## wurtzite AlN in P63mc, Sc on Al's site next to Y on Al's site, charge -1, spin 1/2, about C1 symmetry, nucleus: Al with 4 N at 1.85 to 1.90 Å, 3.16 Å from the atom with the most spin
PBEsol on HSE06 geometries results
remark: the isotropic part lacks core polarization
isotropic ²⁷Al hyperfine coupling a: 32.3 MHz
axial ²⁷Al hyperfine coupling b (A∥ = a + 2b): 0.71 MHz